Computed values

Within B3LYP-D4/C-PCM, the second intermediate in the aqueous cleavage of the Si-O bond of Si(NH2)2(OH)-OSiH3 (a cluster model of silicon oxynitride) by water (helped by NH3) (3 further explicit waters, etchant at 1 mol/L, associative path; at this point: adduct) is found to have a silicon–oxygen separation along the bond to the leaving group of 1.670 Å.
the second transition state in the aqueous cleavage of the Si-O bond of Si(OH)3-OH by water (helped by H2SO4) (3 further explicit waters, etchant at 1 mol/L, its parts already together, associative path; at this point: H transfer) was studied in B3LYP-D4/C-PCM, where its silicon–oxygen separation along the bond to the leaving group equals 1.921 Å and its modulus of the imaginary frequency ω_i equals 565 cm-1.
the second transition state in the aqueous cleavage of the Si-O bond of Si(OH)3-OGe(OH)3 (a cluster model of SiGe's oxide) by HF with HCl (3 further explicit waters, etchant at 1 mol/L, its parts already together, associative path; at this point: H transfer) was studied in B3LYP-D4/C-PCM, where its silicon–oxygen separation along the bond to the leaving group equals 1.867 Å and its modulus of the imaginary frequency ω_i equals 400 cm-1.
Within B3LYP-D4/C-PCM, the intermediate in the aqueous cleavage of the Si-O bond of Si(OSiH3)(OH)2-OH (a cluster model of SiO2) by HO2⁻ (keeping its O-O bond) (3 further explicit waters, etchant at 1 mol/L, associative path; at this point: adduct) is found to have a silicon–oxygen separation along the bond to the leaving group of 1.680 Å.
Within B3LYP-D4/C-PCM, the second transition state in the aqueous cleavage of the Si-O bond of SiF3-OSiH3 (a cluster model of SiO2) by acetic acid (3 further explicit waters, etchant at 1 mol/L, associative path; at this point: Si-O forms) is found to have a silicon–oxygen separation along the bond to the leaving group of 1.638 Å, a modulus of the imaginary frequency ω_i of 43 cm-1, a r(Si–O, forming) of 2.952 Å and a forming bond–leaving group bond angle of 176 degrees.
Within B3LYP-D4/C-PCM, the fourth transition state in the aqueous cleavage of the Si-O bond of Si(OSiH₃)₃-OH (a cluster model of SiO₂) by NH₃ (3 further explicit waters, etchant at 1 mol/L, associative path; at this point: Si-O breaks) is found to have a silicon–oxygen separation along the bond to the leaving group of 2.218 Å.
the second transition state in the aqueous cleavage of the Si-O bond of Si(OH)2F-OSi(OH)3 (a cluster model of SiO2) by water (helped by HF) (3 further explicit waters, etchant at 1 mol/L, associative path; at this point: H transfer) was studied in B3LYP-D4/C-PCM, where its silicon–oxygen separation along the bond to the leaving group equals 1.843 Å and its modulus of the imaginary frequency ω_i equals 531 cm-1.
the second transition state in the aqueous cleavage of the Si-O bond of Si(OH)3-OB(OH)2 (a cluster model of borosilicate glass) by F⁻ with NH4⁺ (3 further explicit waters, etchant at 1 mol/L, its parts already together, associative path; at this point: Si-O breaks) was studied in B3LYP-D4/C-PCM, where its silicon–oxygen separation along the bond to the leaving group equals 2.286 Å and its modulus of the imaginary frequency ω_i equals 156 cm-1.